Relaxed structures from a DFT study of these cases:
- bulk polar (Pca21) HfO2; stress-free
- bulk bcc Cr; stress-free
- a shorted capacitor of polar (Pca21) HfO2 (001) between Cr(110) electrodes; 8 cation planes thick, bcc Cr strained to fit the film, abrupt single-domain model

They can include metastable forms, forms that only their symmetry keeps from distorting, and reference structures, such as a clean host or a free molecule. Many lattices were held, and may come from another functional. Learned potentials proposed many of the starting structures, and made any amorphous part.

A periodic stack of film and electrode (45 Cr, 32 Hf and 64 O atoms), relaxed in r2SCAN+rVV10 with its third lattice vector free:
141
Lattice="5.2214 5.0118 0 -5.2214 5.0118 0 3.6074 -0.4537 30.4772" pbc="T T T"
Hf 2.429 2.607 0.054
O 3.343 5.904 0.638
O 0.755 6.627 0.617
O 0.704 1.591 0.704
O -1.801 6.016 0.768
O -3.833 4.013 1
O -1.229 3.531 1.122
O 1.355 4.017 1.187
O -1.23 8.605 1.198
Hf -2.46 4.926 2.415
Hf 0.149 7.58 2.415
Hf 0.145 2.601 2.46
Hf 2.779 4.934 2.473
O 1.909 1.614 3.142
O 1.908 6.638 3.124
O -0.697 5.908 3.165
O 4.504 5.925 3.168
O 1.192 8.975 3.633
O -1.413 3.572 3.68
O 3.82 3.552 3.703
O 1.213 3.964 3.707
Hf 2.424 2.591 4.969
Hf -0.19 4.923 4.972
Hf 5.037 4.916 4.959
Hf 2.424 7.6 4.95
O 0.668 1.615 5.647
O 3.275 5.893 5.639
O 0.674 6.63 5.643
O -1.939 5.898 5.656
O -1.248 3.541 6.212
O 3.979 3.552 6.22
O 1.366 3.961 6.224
O 1.37 8.976 6.194
Hf 0.158 2.591 7.482
Hf -2.454 4.917 7.477
Hf 2.769 4.918 7.482
Hf 0.159 7.601 7.477
O 1.917 1.619 8.154
O -0.694 5.888 8.152
O 4.527 5.888 8.152
O 1.918 6.633 8.153
O -1.393 3.548 8.736
O 3.829 3.544 8.738
O 1.218 3.965 8.741
O 1.218 8.975 8.729
Hf 2.42 2.591 9.997
Hf -0.193 4.919 9.996
Hf 5.033 4.914 9.994
Hf 2.42 7.605 9.996
O 0.65 1.63 10.649
O -1.956 5.883 10.661
O 3.271 5.883 10.662
O 0.657 6.642 10.65
O -1.26 3.546 11.255
O 3.971 3.542 11.255
O 1.355 3.967 11.259
O 1.359 8.981 11.259
Hf 0.149 2.592 12.497
Hf -2.444 4.92 12.521
Hf 2.772 4.914 12.503
Hf 0.165 7.59 12.507
O 1.919 1.647 13.131
O -0.663 5.852 13.129
O 1.95 6.652 13.132
O 4.55 5.865 13.168
O -1.373 3.519 13.785
O 3.834 3.529 13.771
O 1.213 3.965 13.79
O 1.236 8.978 13.788
Hf 2.378 2.592 14.993
Hf -0.227 4.897 15.047
Hf 5.014 4.892 15.01
Hf 2.415 7.593 15.016
O -2.013 5.839 15.487
O 3.277 5.867 15.641
O 0.67 6.618 15.577
O 0.681 1.568 15.705
O 3.91 3.476 16.295
O 1.298 3.982 16.34
O -1.35 3.511 16.363
O 1.271 8.911 16.357
Hf -2.585 5.022 17.439
Hf 0.16 2.65 17.536
Hf 2.827 4.846 17.498
Hf 0.1 7.504 17.484
O -0.721 5.72 17.803
O 2.028 1.869 18.091
O 4.533 5.862 18.147
O 1.792 6.412 18.396
Cr 4.78 4.538 19.745
Cr 3.07 2.94 19.757
Cr -0.932 5.585 19.76
Cr 3.729 6.808 19.78
Cr 1.423 1.216 19.923
Cr 1.803 5.11 19.977
Cr 0.976 7.372 19.972
Cr 2.63 9.038 19.969
Cr 0.088 3.495 20.071
Cr 2.768 0.967 21.797
Cr 4.514 2.61 21.757
Cr 6.23 4.294 21.842
Cr 3.38 4.852 21.767
Cr 5.097 6.496 21.813
Cr 1.642 3.164 21.863
Cr -1.284 3.738 21.887
Cr 0.471 5.436 21.872
Cr 2.211 7.067 21.876
Cr 1.334 1.224 23.8
Cr 3.074 2.916 23.783
Cr 0.192 3.447 23.815
Cr 4.82 4.553 23.786
Cr 1.92 5.114 23.83
Cr -0.985 5.691 23.817
Cr 3.665 6.769 23.82
Cr 0.758 7.349 23.825
Cr 2.489 9.03 23.817
Cr 2.786 0.965 25.737
Cr 4.535 2.617 25.797
Cr 1.638 3.153 25.793
Cr 6.266 4.278 25.754
Cr 0.466 5.377 25.801
Cr 5.086 6.512 25.761
Cr 2.214 7.056 25.812
Cr 3.946 8.702 25.811
Cr 3.369 4.831 25.851
Cr 4.209 0.567 27.694
Cr 5.916 2.375 27.686
Cr 7.765 4.061 27.655
Cr 4.805 4.674 27.713
Cr 6.599 6.128 27.684
Cr 2.983 2.82 27.823
Cr 0.264 3.259 27.77
Cr 1.832 5.114 27.771
Cr 3.716 6.792 27.929
O 0.452 5.945 28.905
O 4.62 3.312 29.09
O 2.262 7.92 29.137
O 1.788 3.729 29.151
Hf 3.428 4.518 30.41
Hf 8.625 4.505 30.399
Hf 6.08 7.109 30.352
